At the rVV10 level, 1T-GeTe2 in P-3m1 shows a calculated band gap of 0.0 eV. When GeTe2 (phase not stated) is measured, the optical gap is 0.82 eV (film, annealed at 100 °C, partly crystallised, Tauc plot).
According to GGA-PBEsol, beta-Bi2Ti4O11 has an energy of formation of -2.6 eV/atom.
At the r²SCAN level, Sr2AuCoSi2 in P-4m2 (remark: not the ground state) shows a density of 5.698 g/cm³, a mean distance to the nearest neighbour of 2.720 Å, a lattice constant a of 4.201 Å, a lattice constant c of 8.047 Å and a mean distance from the Au site to its 4 nearest neighbours of 2.478 Å.
At the r²SCAN level, Cd5Hg3S8 in P3m1 (-2% biaxial strain in the (0001) plane) shows a lowest optical phonon at the zone centre (negative if imaginary) of 15.15 cm⁻¹.
According to PET-OMAD-S (machine-learned potential), CuSi2P3 in Imm2 has a shear modulus (Hill average) of 49.84 GPa, a Young's modulus (Hill average) of 128.5 GPa, a Poisson's ratio (Hill average) of 0.289, a longitudinal speed of sound in a polycrystal of 7.104 km/s, a transverse speed of sound in a polycrystal of 3.870 km/s and an elastic Debye temperature of 493.3 K.
According to MACE-MPA-0 (machine-learned potential), MgZn8 in I4/mmm (remark: without LO-TO splitting) has a top optical phonon of 211 cm-1.
At the r²SCAN level, hexagonal Fe3Sn (-2.4% biaxial strain in the (0001) plane) (remark: without LO-TO splitting) shows a top optical phonon of 282 cm-1.
According to HISS, V3Cu2 in I4/mmm (at 6 GPa) has a calculated band gap of 0.0 eV.